Computed values

r2SCAN+rVV10 gives a surface Hf atom (bonded to 6 O, and to O of the adsorbate; 1.1 Å below the adsorbate-free surface's top heavy atom) beside reacted HCOOH (split into CHO2 (on Hf) and H (on O)) on hydroxylated monoclinic HfO2(001) surface (7.6 bridging OH/nm²) (θ = 0.95 nm⁻²) (remark: other products may be lower) a shortest Hf–O bond length of 2.05 angstrom, a length of the longest hafnium–oxygen bond of 2.25 angstrom and a Hf–O bond length to the adsorbate of 2.18 angstrom.